Within HSE06, TaIn3O7 [P-1] is found to have a computed VBM–CBM gap of 3.21 eV.
thallium gallium diselenide [I4/mcm] was studied in G0W0 with spin-orbit coupling, where its computed VBM–CBM gap equals 1.35 eV. When TlGaSe2 (monoclinic, C2/c) is measured, the band gap is 1.95 eV (indirect).
Within r2SCAN, Ru16Bi7AsO48 [Cm] is found to have a computed VBM–CBM gap of 0.00 eV.
In2Hg3Se6 [R3] was studied in HSEsol, where its computed VBM–CBM gap equals 0.89 eV.
HgGeS [P2_1/m] was studied in HSE06, where its computed VBM–CBM gap equals 0.51 eV.
Within G0W0 with spin-orbit coupling, Mg2GeSe4 [Pnma] is found to have a computed VBM–CBM gap of 2.96 eV. When Mg2GeSe4 (Pnma) is measured, the band gap is 2.02 eV (orthorhombic, single crystal).
Within HSE06, InScO3 [R-3] is found to have a computed VBM–CBM gap of 4.92 eV.
BeZnGe2N4 [Pc] was studied in G0W0 with spin-orbit coupling, where its computed VBM–CBM gap equals 4.31 eV.
BiInTe [Pbam] was studied in HSE06, where its computed VBM–CBM gap equals 0.75 eV.
Within HSE06, GaSm3O6 [Cmc2_1] (remark: 4f levels left out) is found to have a computed VBM–CBM gap of 5.34 eV.
Within an optimally tuned hybrid with spin-orbit coupling, zinc silicate [R-3] is found to have a computed VBM–CBM gap of 6.47 eV. Measurements on Zn2SiO4 (R-3) find a band gap of 5.4 eV (willemite).
Within HSE06, PtPb2O6 [P4_2/mnm] is found to have a computed VBM–CBM gap of 0.85 eV.
Within DD-r2SCANH with spin-orbit coupling, GaKGe [P6_3/mmc] is found to have a computed VBM–CBM gap of 0.55 eV.
Within HSE06, CuY5S4 [C2/m] is found to have a computed VBM–CBM gap of 0.00 eV.
Within HSE06, Be5Te3Se2 [C2] is found to have a computed VBM–CBM gap of 2.86 eV.
Within HSE06, cubic Sc2O3 [Ia-3] is found to have a computed VBM–CBM gap of 5.69 eV. Experimentally, it has a band gap of 6.0 eV (approximate).